DFT results

With PBEsol, we obtain for KYCrO3 in Imm2 (remark: not the ground state) an atomic volume of 13.2 Å³/atom.

Calculations on TaSiAs in P4/nmm, No. 129 with PBE yield a lowest zone-centre optic mode frequency (negative when imaginary) of 90.81 cm^-1.